Calculated properties

- HCl/hydroxylated m-ZrO2(001), θ(HCl) = 3.7 nm⁻², bridging OH before adsorption 7.5 nm⁻², simulation cell with a 1.07 nm² cross-section parallel to the surface: r²SCAN+rVV10 (remark: from a provisional projection) mean Cl-Zr ICOHP (added Cl bonded to 1 Zr) -3.31 eV, mean Cl-Zr bond order ICOBI (added Cl bonded to 1 Zr) 0.55